Q: What does DFT-r2SCAN give for intermetallic Fe₄Pt₃Pd in P4/mmm?
A: The lattice constant a is 5.463 Å and the lattice constant c is 3.715 Å.

Task: estimate the r2SCAN+SOC result for Pb_Al (site 4 of 4) in intermetallic MnAl₅ in P2₁/m (substitution level 1/30) (remark: doubtful: it includes the strain energy of another functional's geometry).
Answer: substitution energy 1.3 eV

Q: What does DFT-r2SCAN give for the (101) surface of lanthanum tantalum nitride La₃Ta₂N₆ in I4/mmm (t_film = 11.9 Å)?
A: The mean distance to the nearest neighbour is 2.122 Å, the distance between the film's outermost nuclei is 11.48 Å and the shortest distance between two atoms is 1.896 Å.

Task: estimate the DFT-r2SCAN result for Sn_Ge (site 1 of 2) in Ba₄Ge₂O in P2₁/m (substitution level 1/8).
Answer: substitution energy -0.3 eV

Q: What does DFT-PBEsol give for the (001) surface of Mg5MnPt6 in Immm (12.4 Å film)?
A: The net moment is 0.4 μB/atom.

Task: estimate the PBEsol+DMFT result for intermetallic MnRh₂In in P4/mmm (-1% biaxial strain in the (001) plane).
Answer: largest lasting moment of a d shell in the paramagnet 3.888 μB and largest instantaneous moment of a d shell 4.006 μB

Task: estimate the DFT-PBEsol result for the (010) surface of Y2ScAu in Imm2 (5.1 Å film).
Answer: surface energy 1.1 J/m2

Task: estimate the MS-PBEl result for Co substituting for Ir in Y2IrNi3 in R-3m (1 in 4).
Answer: density of states within about 0.4 eV of the Fermi level 0.823 states/eV per atom, spin polarisation near the Fermi level -13.54 %, net spin moment of the cell 2.084 μB and largest spin moment on one atom 1.182 μB